First-principles data

Q: What does r2SCAN meta-GGA give for Au2InBi2 (P63/mmc) (at 6 GPa)?
A: The change in volume is -6.580 %.